GGA-PBEsol gives Rb₂BiSbO₄ (space group No. 5) a low-frequency dielectric constant of 11.2.

HSEsol predicts that MoTeS₄ (space group No. 10) (+2% (100) biaxial strain) has a theoretical band-gap energy of 0.00 eV.

GGA-PBEsol gives ZrAl₂Si (space group No. 139) an elastic stiffness c13 of 46.98 GPa, an elastic stiffness c33 of 217.8 GPa, an elastic stiffness c44 of 72.38 GPa, a Drude plasma energy ħω_p averaged over directions of 4.819 eV, an in-plane Drude plasma frequency of 4.468 eV and a Drude plasma frequency for light polarized along c of 5.454 eV.

r²SCAN gives Ti₂TaIr (space group No. 131) an E_form of -0.60 eV atom⁻¹.